Q: What does LDA give for a (110)-oriented surface of orthorhombic Ge2Si in Cmc21, orthorhombic (d_slab = 11.8 Å, hydrogen termination)?
A: The electron affinity χ is 3.47 eV.